Computed values

1. wurtzite GaN, As-Mn pair (AsN–MnGa), charge 0, spin 2, about C3v symmetry, nucleus: Ga with 4 N at 1.92 to 1.99 Å, 2.8 Å from the atom with the most spin, mean of 3 alike: HSE (remark: the isotropic part lacks core polarization) gallium-69 hyperfine parameter along the principal axis of weakest coupling 3.68 MHz, intermediate-magnitude principal value of the ⁶⁹Ga hyperfine tensor 4.20 MHz, largest-magnitude principal value of the ⁶⁹Ga hyperfine tensor 5.90 MHz